Computed values

| Formula | Symmetry | Case | Theory | E_form [eV/atom] |
|---|---|---|---|---|
| GaTiN2 | P3m1 | - | DFT (r2SCAN) | -1.24 |
| CoPd6B3 | P6_3mc | - | DFT (r2SCAN) | -0.19 |
| Ni2Ir2S5 | P-1 | - | r²SCAN+rVV10 | -0.49 |
| ZrFeSn2 | Cmcm | - | DFT (r2SCAN) | -0.10 |
| Al2GeSiTe6 | P-31m | - | r²SCAN+rVV10 | -0.19 |
| Nb4Ge3 | P6_3/mcm | - | DFT (r2SCAN) | -0.47 |
| Bi2Mg8Te5 | C2 | - | r²SCAN+rVV10 | -0.75 |
| ZrN2O5 | P-1 | - | r²SCAN+rVV10 | -1.50 |
| Mn2Mo3O8 | P63mc | - | r²SCAN+U | -1.96 |
| CuAsF5 | P2_1/m | - | r²SCAN+rVV10 | -1.95 |
| Bi2GaSnTe6 | P2_1/m | - | r²SCAN+rVV10 | -0.27 |
| ZrO(NO3)2 | R-3 | - | r²SCAN+rVV10 | -1.26 |
| LiFe3Al4 | I4/mmm | - | DFT (PBEsol) | -0.28 |
| La2ScN3 | P1 | - | DFT (r2SCAN) | -1.67 |
| CaSc2Si2 | Pnma | - | DFT (r2SCAN) | -0.55 |
| HfGeAs2 | Cmcm | ISPIN = 1 | r²SCAN+rVV10 | -0.62 |
| K2TiO2S | Cmcm | - | DFT (r2SCAN) | -2.36 |
| NaSrTiRuO6 | I-4 | - | DFT (r2SCAN) | -2.42 |
| Cu4CrSe5 | R3m | - | r²SCAN+rVV10 | -0.33 |
| BaLa2SnTe2 | P-3m1 | - | DFT (r2SCAN) | -1.64 |
| Cs3SrPtBi | Pmn2_1 | - | DFT (r2SCAN) | -0.51 |
| Ti3Fe4Ge6 | P2_1/m | - | DFT (PBEsol) | -0.34 |
| SrIr5Ge3 | P6_3/m | - | DFT (r2SCAN) | -0.43 |
| ScCuSi | P-62m | - | DFT (r2SCAN) | -0.69 |